compound & space group & observed & theory & remark & result \\
\hline
Mg6TlGaN & F-43m & - & r2SCAN+D3(BJ) & - & average DOS within approximately ±0.4 eV of the Fermi level 0.369 states/eV per atom; enthalpy of mixing ΔH$_{mix}$ from the Fm$\bar{3}$m end members Mg$_6$Tl$_2$N and Mg$_6$Ga$_2$N 5.714 meV atom⁻¹ \\
CsKSeF$_6$ & P312 & - & PET-MAD-S 1.6+D3(BJ) (machine-learned potential) & without LO-TO splitting & highest Γ-point phonon frequency 489 cm^-1 \\
Ga$_5$PAs$_4$ & I$\bar{4}$ & - & DFT (PBEsol) & doubtful & static dielectric constant κ 15.2 \\
intermetallic Ni$_3$CuSn$_2$ & P6/mmm & - & HSE06 hybrid DFT & doubtful: it includes the strain energy of another functional's geometry & enthalpy of formation -0.05 eV atom⁻¹ \\
YOF & P4/nmm & YOF (orthorhombic): refractive index = 1.76 (at 589 nm) & r2SCAN meta-GGA & - & mean high-frequency relative permittivity 3.715; long-wavelength index of refraction (isotropic average) 1.927; linear birefringence (e-ray index minus o-ray index) -0.047 \\
intermetallic Pd$_3$Hg & I4/mmm & - & PET-OMAD-S (machine-learned potential) & - & lowest optical phonon frequency at Γ (imaginary shown as negative) 118.3 cm^-1 \\
CuSbTe2 & Pnma & - & r2SCAN meta-GGA & doubtful & m$_e$* 0.34 m₀ \\
intermetallic HfHgCu$_4$ & F$\bar{4}$3m & - & DFT (PBEsol) & - & theoretical E$_g$ 0.00 eV \\